{"formula": "gaseous MoMeCl4", "case": "name: tetrachloro(methyl)molybdenum", "xc": "ωB97X-D3(BJ)", "zero-point energy [eV]": 1.142}
{"formula": "gaseous Ta(NH2)5⁺", "case": "doublet, cation of: pentaamidotantalum", "xc": "ωB97X-D3(BJ)", "zero-point energy [eV]": 3.443}